Sr2TiSnO6 (Fm-3m); PBE; energy of formation: -2.67 eV per atom